Calculated properties

## titanium tin oxide Ti3SnO7 (P21/m, #11), V_O (q = 0) center, 2e site (0.34, 0.25, 0.45), under O-rich conditions
r²SCAN results
remark: Another defect let the crystal relax to a form that is 3 meV per atom lower, so the crystal is unstable at 0 K
defect formation energy: 4.54 eV

## SiP2O7 (P63/m, #176), V_P (q = 0) center, P-rich chemical potentials
r²SCAN results
defect formation energy: 12.26 eV

## CaCuSn (Imm2), neutral Cu vacancy, site 4d at 0 0.07 0.38, Cu-rich
r²SCAN results
defect formation energy: 0.62 eV

## cobalt aluminum boride Co20Al3B6 (Fm-3m, #225), V_Al (q = 0) center, 4a position, fractional coordinates 0, 0, 0, aluminum-rich environment
r²SCAN results
defect formation energy: 1.73 eV

## iron tin germanide Fe3SnGe2 (P6/mmm, #191), V_Ge (q = 0) center, Ge-rich chemical potentials
r²SCAN results
remark: ends as Fe on Ge's site beside a vacancy of Fe
defect formation energy: 1.75 eV

## orthorhombic BiB3O6, V_B (q = 0) center, 4a position, fractional coordinates 0.0, 0.82, 0.08, boron-rich environment
r²SCAN results
defect formation energy: 9.62 eV

## NaHf2(AsO4)3 (R-3c), neutral Na vacancy, Na-rich
r²SCAN results
defect formation energy: 5.72 eV

## Be2PN3 (Cmc21, #36), V_N (q = 0) center, 4a position, fractional coordinates 0, 0.35, 0.86, nitrogen-rich environment
r²SCAN results
defect formation energy: 4.62 eV

## tin tantalum sulfide SnTaS2 (P63/mmc, #194), V_Ta (q = 0) center, Ta-rich chemical potentials
r²SCAN results
defect formation energy: 4.33 eV

## strontium nickel germanide SrNiGe (Pnma, #62), V_Sr (q = 0) center, Sr-rich chemical potentials
r²SCAN results
defect formation energy: 2.73 eV

## RbZnBe3F9 (P-6c2), neutral F vacancy, site 12l at 0.08 0.42 0.12, F-rich
r²SCAN results
defect formation energy: 6.64 eV

## WMn2B4 (Immm), neutral B vacancy, site 4i at 0 0 0.43, B-rich
r²SCAN results
defect formation energy: -0.10 eV